Computed values

crystal & space group & case & theory & remark & result \\
\hline
Li2MgZnN2 & R3m & - & PET-OMat-S (machine-learned potential) & - & bulk modulus 106 GPa \\
V5Al & Cmmm & - & PET-MAD-S 1.6 (machine-learned potential) & - & volume 13.7 Å³/atom \\
Ga4BNP4 & R3m & - & r2SCAN & doubtful: the gap is so narrow that the bands may be crossed or inverted & theoretical smallest direct gap 0.091 eV \\
YGa₂Si₂ (yttrium gallium silicide) & C2/m & - & PBEsol & - & density 5.113 g/cm³; mean distance to the nearest neighbour 2.521 Å; lattice constant a 5.636 Å; lattice constant b 5.708 Å; β of the conventional cell 106.2 °; mean distance from the Ga site to its 8 nearest neighbours 2.765 Å \\
Sr₂CdPbS₄ (strontium cadmium lead sulfide) & P2/m & - & LDA & - & electron effective mass 0.24 m_e \\
Fe₅Al₄Si (iron aluminum silicide) & P4/mmm & ε_biax = +1.5% in the (110) plane & PBEsol & - & lowest optical phonon at the zone centre (negative if imaginary) 104.5 cm⁻¹ \\
half-Heusler TiPtGe & - & ε_biax = -3% in the (110) plane & PBEsol & - & volume 16.6 Å³/atom \\
Zn4TaPN6 & Cm & on the lattice of Zn4AsPN6 & r2SCAN & without LO-TO splitting & highest zone-center phonon 950 cm-1 \\
La-Sc-Ga compound LaScGa₂ & P4/mmm & ε = +1% along [001], all other strain components zero & r2SCAN & - & lowest optical phonon at the zone centre (negative if imaginary) 81.36 cm⁻¹ \\
In₃AsS₃ & Cm & uniaxial strain ε = +4.5% along [001] & MACE-MPA-0+D3(BJ) (machine-learned potential) & - & lowest optical phonon at the zone centre (negative if imaginary) 32.85 cm⁻¹ \\
Si2CGe & P3m1 & - & PBEsol+D3(BJ) & - & density of states within about 0.4 eV of the Fermi level 0.177 states/eV per atom \\
ordered HgTeSe₁.₅S₀.₅ & Cm & - & HSE06+D3 & - & mean distance from Se to its 3 nearest neighbours 2.693 Å; mean distance from S to its 3 nearest neighbours 2.598 Å \\